| Compound | Symmetry | System | Method | Result |
|---|---|---|---|---|
| ZrTi2Nb6 | C2/m | (110) surface, 8.3 Å film | WC | work function 3.40 eV |
| AgCu3 | P4/mmm | (110) surface, 3.8 Å film | DFT (PBEsol) | surface energy 1.53 J/m2 |